[r²SCAN+rVV10] CuHg8Zn3Se12 (P1): density = 7.41 g/cm³, decomposition energy ΔEd (compound minus competing phases) = 33 meV atom⁻¹, E_coh = 2.34 eV atom⁻¹, D(EF) = 0.27 per eV per atom
[DFT (r2SCAN)] Ba24NiHf5O36 (P-3): density = 6.72 g/cm³, decomposition energy ΔEd (compound minus competing phases) = 58 meV atom⁻¹, E_coh = 5.83 eV atom⁻¹